formula  symmetry  functional  result
LaTmO3  Pnma  r2SCAN meta-GGA  first moment of the normalized lanthanum partial phonon density of states 130 cm^-1; first moment of the normalized thulium partial phonon density of states 147 cm^-1; first moment of the normalized oxygen partial phonon density of states 367 cm^-1
SrLa3V4O16  P-4m2  r2SCAN meta-GGA  average phonon frequency ⟨ω⟩ 348 cm^-1; Debye temperature from the mean phonon frequency 667 K; widest gap in the phonon density of states 201 cm^-1; zero-point energy (ZPE) 64.6 meV atom⁻¹; mass-specific isochoric heat capacity at 298 K 0.479 kJ/(kg K)
AuInSe2  P42/m  r2SCAN+rVV10  first moment of the normalized gold partial phonon density of states 72 cm^-1; first moment of the normalized indium partial phonon density of states 115 cm^-1; first moment of the normalized selenium partial phonon density of states 152 cm^-1
CsLi2BS3  Pnma  r2SCAN meta-GGA  first moment of the normalized cesium partial phonon density of states 47 cm^-1; first moment of the normalized lithium partial phonon density of states 337 cm^-1; first moment of the normalized boron partial phonon density of states 631 cm^-1; first moment of the normalized sulfur partial phonon density of states 224 cm^-1
K3MnCrO8  R3m  r2SCAN meta-GGA  first moment of the normalized potassium partial phonon density of states 120 cm^-1; first moment of the normalized manganese partial phonon density of states 443 cm^-1; first moment of the normalized chromium partial phonon density of states 442 cm^-1; first moment of the normalized oxygen partial phonon density of states 421 cm^-1
Li2TaO3  C2/m  r2SCAN meta-GGA  first moment of the normalized lithium partial phonon density of states 323 cm^-1; first moment of the normalized tantalum partial phonon density of states 183 cm^-1; first moment of the normalized oxygen partial phonon density of states 439 cm^-1
Y2(CO3)3  I213  r2SCAN meta-GGA  first moment of the normalized yttrium partial phonon density of states 179 cm^-1; first moment of the normalized carbon partial phonon density of states 1032 cm^-1; first moment of the normalized oxygen partial phonon density of states 515 cm^-1
CaC2O4  Pmna  r2SCAN meta-GGA  first moment of the normalized calcium partial phonon density of states 230 cm^-1; first moment of the normalized carbon partial phonon density of states 966 cm^-1; first moment of the normalized oxygen partial phonon density of states 501 cm^-1
Cr3AlB4  Pmmm  r2SCAN meta-GGA  first moment of the normalized chromium partial phonon density of states 285 cm^-1; first moment of the normalized aluminum partial phonon density of states 317 cm^-1; first moment of the normalized boron partial phonon density of states 652 cm^-1
TiRuIrAl  F-43m  r2SCAN meta-GGA  first moment of the normalized titanium partial phonon density of states 275 cm^-1; first moment of the normalized ruthenium partial phonon density of states 200 cm^-1; first moment of the normalized iridium partial phonon density of states 145 cm^-1; first moment of the normalized aluminum partial phonon density of states 319 cm^-1
Na2CrO4  Cmcm  r2SCAN meta-GGA  first moment of the normalized sodium partial phonon density of states 174 cm^-1; first moment of the normalized chromium partial phonon density of states 449 cm^-1; first moment of the normalized oxygen partial phonon density of states 428 cm^-1
zinc-blende CuBr  -  r2SCAN meta-GGA  first moment of the normalized copper partial phonon density of states 93 cm^-1; first moment of the normalized bromine partial phonon density of states 125 cm^-1